Simulation summary

At the PET-MAD-S 1.6 (machine-learned potential) level, Br_{Se} in rhombohedral ordered ScSe0.2S0.8 [R-3m] (1 in 4) shows a ΔE_sub of 1.2 eV.
At the r²SCAN+rVV10 level, Ni_{Fe} (next to 8 Fe) in D03 Fe3Ga (1 in 24) shows a ΔE_sub of 0.3 eV.
According to HSE06, Mo_{Nb} (site 1 of 3) in trigonal Nb3V2C2N3 [P3m1] (1 in 12) has a ΔE_sub of 0.2 eV.
According to r2SCAN, Ga_{Mg} in zinc-blende MgTe (1 in 16) has a ΔE_sub of 2.3 eV.
At the r2SCAN level, Fe_{Pt} in cubic VPt3 [Pm-3m] (1 in 24) (remark: doubtful: the run may have ended in a false, metastable or unconverged electronic or spin state) shows a ΔE_sub of 0.6 eV.
At the r2SCAN level, Zn_{Ta} in rock-salt TaC (1 in 27) shows a ΔE_sub of 3.4 eV.
According to r2SCAN, Li substituting for Ag (site 2 of 2) in AuAg2GeSe4 [I-4] (1 in 8) has a ΔE_sub of -1.9 eV.
At the PBEsol level, Ba_{Sr} in tetragonal SrTaNO2 [I4cm] (1 in 8) shows a ΔE_sub of 0.3 eV.
According to PBEsol, Hf_{Ta} (site 2 of 4) in monoclinic Ta2NbCN2 [Cm] (1 in 12) has a ΔE_sub of 0.3 eV.
At the r²SCAN+rVV10 level, In_{Ga} (site 1 of 4) in monoclinic Ga6P5Sb [Cm] (1 in 18) shows a ΔE_sub of 0.3 eV.
According to MACE-MPA-0 (machine-learned potential), Ni_{Co} (site 2 of 2) in orthorhombic Hf3Zr3Co4Si6 [Amm2] (1 in 12) has a ΔE_sub of -0.2 eV.
At the r²SCAN+rVV10 level, Ru_{Fe} in tetragonal ScFe4P2 [P42/mnm] (1 in 16) (remark: doubtful: it includes the strain energy of another functional's geometry) shows a ΔE_sub of -0.1 eV.